* Zn(C2H5)Cl* → ZnCl* + C2H5* on Ir(111): harmonic transition-state theory on RPBE//rev-vdW-DF2 (remark: a bond is so stretched that an adsorbate may be little more than its pieces) log10 of the rate constant of the forward reaction in s⁻¹ at 200 °C 4.4, log10 of the rate constant of the forward reaction in s⁻¹ at 300 °C 5.6, log10 of the rate constant of the forward reaction in s⁻¹ at 400 °C 6.4
* reaction Ru(EtCp)(dmpd)* → Ru(CH3C(CH)CHC(CH2)CH3)(EtCp)* + H* on Ru(10-15) precovered with 1.2 dmpd per nm², 1.69 nm² cell, dmpd: 2,4-dimethylpentadienyl: harmonic transition-state theory on r²SCAN+rVV10//rev-vdW-DF2 (remark: the same calculation in rev-vdW-DF2 missed its lab check on clean surfaces' barriers; may be too fast, as any rise to the separated fragments isn't counted) log10 of the rate constant of the forward reaction in s⁻¹ at 200 °C 11.8, log10 of the rate constant of the forward reaction in s⁻¹ at 300 °C 12.1, log10 of the rate constant of the forward reaction in s⁻¹ at 400 °C 12.4, log10 of the reactive uptake coefficient at 300 °C, excluding site blocking by the layer 0.0